Calculated properties

a-Sb–Te (49 at.% Sb and 51 at.% Te) by r2SCAN+rVV10 (remark: a learned potential made the glass) → density 5.92 g/cc
amorphous Fe–Zr–B alloy (57 at.% Fe, 8 at.% Zr and 35 at.% B) by DFT (r2SCAN) (remark: a learned potential made the glass) → harmonic c_V at 100 K 0.218 J g⁻¹ K⁻¹, harmonic c_V at 150 K 0.322 J g⁻¹ K⁻¹, harmonic c_V at 200 K 0.391 J g⁻¹ K⁻¹, harmonic c_V at 250 K 0.439 J g⁻¹ K⁻¹, harmonic c_V at 300 K 0.472 J g⁻¹ K⁻¹, harmonic c_V at 400 K 0.511 J g⁻¹ K⁻¹